Calculated properties

PBEsol run on Mn2PBr [Cm], +1% uniaxial strain along [100] finished: N(E) within ~0.4 eV of EF = 0.405 states/eV per atom, largest local magnetic moment (spin contribution) = 3.692 μ_B
WC run on La3FeAl2O9 [P4/mmm] finished: N(E) within ~0.4 eV of EF = 0.184 states/eV per atom, spin polarization near the Fermi level = -57.91 %
PBEsol run on TaAsO [C2/m, No. 12] finished: N(E) within ~0.4 eV of EF = 0.287 states/eV per atom
PBEsol run on FeCoO₂ [P3m1, No. 156], -0.75% uniaxial strain along [0001] finished: N(E) within ~0.4 eV of EF = 0.960 states/eV per atom, spin polarization near the Fermi level = -77.70 %, largest local magnetic moment (spin contribution) = 3.482 μ_B, strain energy = 0.159 meV atom⁻¹
PBEsol run on Lu₂Ru₃Fe₃Si₄ [P2/m, No. 10], on the lattice of La2Ru3Fe3Si4 finished: N(E) within ~0.4 eV of EF = 0.805 states/eV per atom, spin polarization near the Fermi level = -39.22 %, largest local magnetic moment (spin contribution) = 1.559 μ_B
rev-vdW-DF2 run on SnW₂MoS₈ [P3m1, No. 156] finished: N(E) within ~0.4 eV of EF = 0.075 states/eV per atom
PBE run on Ti8CN3 [C222], at 4 GPa finished: N(E) within ~0.4 eV of EF = 0.503 states/eV per atom
PBEsol run on ZrTa6C7 [R-3m] finished: N(E) within ~0.4 eV of EF = 0.295 states/eV per atom
GFN1-xTB (tight binding) run on Nb₂WMoSe₈ [Imm2, No. 44], -3% biaxial strain in the (010) plane finished: N(E) within ~0.4 eV of EF = 0.605 states/eV per atom
PBE run on ordered CuS₀.₅Se₀.₅ [P3m1, No. 156], -0.75% uniaxial strain along [0001] finished: N(E) within ~0.4 eV of EF = 0.355 states/eV per atom, strain energy = 0.485 meV atom⁻¹, uniaxial stress (+ tensile, − compressive) = -0.940 GPa
PBEsol run on ordered W₀.₃₇₅Mo₀.₆₂₅N [P3m1, No. 156] finished: N(E) within ~0.4 eV of EF = 0.374 states/eV per atom
PBE run on TiCrAlC [P63mc] finished: N(E) within ~0.4 eV of EF = 0.547 states/eV per atom
rev-vdW-DF2 run on W3ZrSe8 [Pmm2] finished: N(E) within ~0.4 eV of EF = 0.322 states/eV per atom
PBEsol run on PtBiSb [R3, No. 146], -1% biaxial strain in the (0001) plane finished: N(E) within ~0.4 eV of EF = 0.268 states/eV per atom, strain energy = 1.968 meV atom⁻¹, ⟨σ∥⟩ (tension positive) = -1.467 GPa
rSCAN run on SnSi₁₁ [P3m1, No. 156], -0.75% biaxial strain in the (0001) plane finished: N(E) within ~0.4 eV of EF = 0.061 states/eV per atom
vdW-DF run on Co₃TlN [Pm-3m, No. 221], spins alternating (111) planes finished: N(E) within ~0.4 eV of EF = 1.199 states/eV per atom, largest local magnetic moment (spin contribution) = 0.760 μ_B, energy relative to the ferromagnetically initialized state = 48.77 meV per Co atom
PBE+D3(BJ) run on TaW3S8 [Cm] (remark: doubtful) finished: N(E) within ~0.4 eV of EF = 0.229 states/eV per atom
PBEsol run on RbAu4In2 [I4/mcm] finished: N(E) within ~0.4 eV of EF = 0.362 states/eV per atom
LDA run on Zr₁₀Al₆O [P-31m, No. 162] finished: N(E) within ~0.4 eV of EF = 0.867 states/eV per atom
PBEsol run on GaSn11 [Cm], -0.8% biaxial strain in the (001) plane finished: N(E) within ~0.4 eV of EF = 0.467 states/eV per atom, ⟨σ∥⟩ (tension positive) = -0.698 GPa
PBE run on Ru3Rh2NiAl6 [Immm], +1.5% shear strain between [001] and [100] finished: N(E) within ~0.4 eV of EF = 0.247 states/eV per atom, strain energy = 1.006 meV atom⁻¹, shear stress = 1.634 GPa
PBEsol run on ordered Hf₀.₇₅Ti₀.₂₅W₂ [R3m, No. 160] finished: N(E) within ~0.4 eV of EF = 0.477 states/eV per atom
r²SCAN+rVV10 run on MoSTe [P3m1] finished: N(E) within ~0.4 eV of EF = 0.091 states/eV per atom
PBEsol run on BaPb₃ [R-3m, No. 166] finished: N(E) within ~0.4 eV of EF = 0.473 states/eV per atom